extra Y atom in porous organosilicate glass (SiCOH) with two methyl groups to three Si, charge 0, mean over cells' lowest sites; DFT (r2SCAN) (remark: the glass is a bond-switching model); electrons lost by Y according to Bader charge analysis 2.09 e; total magnetic moment 1 μB
single Y impurity atom in amorphous BN with sp² bonding, charge +3, mean over cells' lowest sites; DFT (r2SCAN) (remark: the glass is a bond-switching model); electrons lost by Y according to Bader charge analysis 2.13 e; total magnetic moment 0.0 μB
sapphire (alumina), Y-Y pair (Y$_{Al}$–Y$_{Al}$), charge 0, atom: Y with 7 O at 2.06 to 3.04 Å, part of the defect; DFT (r2SCAN); net Bader charge on Y in the ground state 2.17 e
TiC (titanium carbide) (Fm$\bar{3}$m, cubic), Y dopant on a Ti site; DFT (r2SCAN); QTAIM atomic charge q(Y) 1.70 e; μ(Y) 0 μB; defect relaxation volume 10.9 Å^3; d$_{min}$(Y-C) 2.29 Å
monoclinic zirconia, La-Y pair (La$_{Zr}$–Y$_{Zr}$), charge 0, atom: Y with 7 O at 2.13 to 2.47 Å, part of the defect; DFT (r2SCAN); net Bader charge on Y in the ground state 2.21 e
fluorinated bixbyite Y$_{2}$O$_{3}$(111) surface (3.1 bridging F/nm²), surface Y atom (bonded to 5 O, and to O of the adsorbate; 1.4 Å below the adsorbate-free surface's top heavy atom) beside reacted acetylacetone (enol) (split into C5H7O2 (on Y) and H (on O)), coverage 0.52 per nm²; r2SCAN on r2SCAN+rVV10 geometries (remark: other products may be lower); net Bader charge of the yttrium atom in the ground state 2.22 e; net Bader charge of the core-ionized yttrium atom, core-hole charge included 2.52 e
WC (P-6m2), Y migration by the vacancy mechanism, on W's site, paired with a vacancy of W; DFT (r2SCAN); q$_{Bader}$(Y) at the transition state 1.66 e; local magnetic moment on Y in the transition state 0 μB; transition-state relaxation volume 8.4 Å^3; minimum Y-C distance at the transition state 2.27 Å; minimum Y-W distance at the transition state 2.87 Å
Mo$_{2}$C (dimolybdenum carbide) (Pbcn, orthorhombic), Y diffusing by the vacancy mechanism, on Mo's site, paired with a vacancy of Mo, axes a < c < b; DFT (r2SCAN); Q$_{Bader}$(Y), lowest-energy state 1.67 e; m_Y, lowest-energy state 0 μB; relaxation volume Ω$_{rel}$ of the lowest-energy state 0.0 Å^3; d$_{min}$(Y-C) in the lowest-energy configuration 2.57 Å; d$_{min}$(Y-Mo) in the lowest-energy configuration 2.77 Å
TiAl$_{3}$ (titanium trialuminide) (I4/mmm, tetragonal), Y dopant on a Ti site; DFT (r2SCAN); QTAIM atomic charge q(Y) 1.13 e; μ(Y) 0 μB; defect relaxation volume 15.6 Å^3; d$_{min}$(Y-Al) 2.81 Å
Y_Zr substitutional defect in amorphous Cu$_{50}$Zr$_{50}$, mean over sites; DFT (r2SCAN) (remark: a learned potential made the glass); electrons lost by Y according to Bader charge analysis 1.42 e; atoms-in-molecules (AIM) volume of Y 15.6 Å^3; Y magmom 0 μB; NN distance around Y 2.79 Å